Simulation summary

With r2SCAN, we obtain for Pt7Ge2Sb [I4/mmm] a platinum 5d occupation number per atom of 9.0, an E_F-referenced center of mass of the occupied Pt 5d partial DOS of -3.55 eV, a germanium 4s occupation number per atom of 1.4, an E_F-referenced center of mass of the occupied Ge 4s partial DOS of -10.22 eV, a germanium 4p occupation number per atom of 2.8 and an E_F-referenced center of mass of the occupied Ge 4p partial DOS of -5.10 eV. With r2SCAN, we obtain for rhombohedral Ag15Ca2Sr2 [R-3m] a silver 4d occupation number per atom of 9.9 and an E_F-referenced center of mass of the occupied Ag 4d partial DOS of -4.94 eV.